| Crystal | Symmetry | System | Functional | Remark | Result | experiment |
|---|---|---|---|---|---|---|
| Pd7In | I4/mmm | +3% uniaxial strain along [100], other dimensions held | r²SCAN | - | density of states N(E) averaged over approximately E_F ± 0.2 eV 1.207 states/eV per atom; strain energy per atom 8.176 meV per atom; uniaxial stress σ (positive in tension) 5.394 GPa | - |
| NaYIn2Cl6 | R3, rhombohedral | - | r2SCAN+SOC | - | computed band gap 4.01 eV | - |
| AgSn | Pmma | - | HSE06 | - | computed band gap 0.00 eV | - |
| CaIrSn | P4/nmm | - | PET-OMat-S (machine-learned potential) | - | average volume per atom 23.6 Å^3/atom | - |
| Gd3GaO | P-4m2, tetragonal | - | SevenNet-l3i5 (machine-learned potential) | - | E_form -1.46 eV per atom | - |
| In4GaP5 | I-4, tetragonal | ε_[100] = -4.5%, uniaxial | HSE06 | - | computed E_g (direct) 1.454 eV; strain energy per atom 11.95 meV per atom; uniaxial stress σ (positive in tension) -3.297 GPa | unstrained Ga0.2In0.8P (alloy, F-43m): band gap 1.54 eV (single crystal, 300 K, direct, absorption) |
| Pb2F2ClBr | P4mm | - | r²SCAN | without LO-TO splitting | top zone-centre optical mode 284 cm-1 | - |
| TaMoN2 | Pmma, orthorhombic | - | optB86b-vdW | - | density of states N(E) averaged over approximately E_F ± 0.2 eV 0.453 states/eV per atom | - |
| CsRbLi2Zn2O4 | C222 | +2% uniaxial strain along [001], other dimensions held | r²SCAN | - | nearest-neighbor distance averaged over all atoms 2.241 Å; shortest Cs–X distance (X in the first shell) 3.219 Å; longest Cs–X distance (X = first-shell neighbor) 3.840 Å | - |
| Zr6CSb | R-3, rhombohedral | - | MACE-MPA-0 (machine-learned potential) | - | E_form -0.41 eV per atom | - |
| InGa3As2Sb2 | R3m, rhombohedral | - | PET-OMat-S (machine-learned potential) | without LO-TO splitting | top zone-centre optical mode 240 cm-1 | - |
| CdSn3O4 | Amm2 | +1% biaxial strain in the (001) plane | vdW-DF2 | - | strain energy per atom 1.300 meV per atom; mean in-plane stress σ_∥ (positive = tensile) 1.002 GPa | - |